[rev-vdW-DF2] dissociation of adsorbed SiHCl3 into SiHCl2* and Cl* on the Co/Si-terminated (100) surface of CoSi at a Cl precoverage of 8.5 nm⁻², A = 1.17 nm² (remark: the saddle has no imaginary mode on a rigid slab; the layer rearranges into a higher form than its reference, and a lower one may exist): Si-Cl distance in the transition state (breaking bond) = 3.09 Å, net Bader charge on the adsorbate in the transition state = -0.21 e, zero-point correction to the forward barrier = -0.05 eV
[rev-vdW-DF2] decomposition of surface-bound SiCl3 to surface-bound SiCl2 and chlorine adatom on Rh(100): Si-Cl distance in the transition state (breaking bond) = 2.28 Å, magnitude of the transition state's imaginary frequency (rigid slab) = 18 cm-1, net Bader charge on the adsorbate in the transition state = 0.04 e, zero-point correction to the forward barrier = -0.01 eV
[rev-vdW-DF2] reaction Si2Cl6* → SiCl2SiCl3* + Cl* on Si-terminated PtSi(011) (axes b < a < c) precovered with 3.8 PF3 per nm², A = 1.58 nm² (remark: the layer has a lower arrangement that the search missed; the surface itself rearranges; DFT didn't follow the whole path): Si-Cl distance in the transition state (breaking bond) = 2.68 Å, magnitude of the transition state's imaginary frequency (rigid slab) = 41 cm-1, net Bader charge on the adsorbate in the transition state = -0.49 e, zero-point correction to the forward barrier = -0.01 eV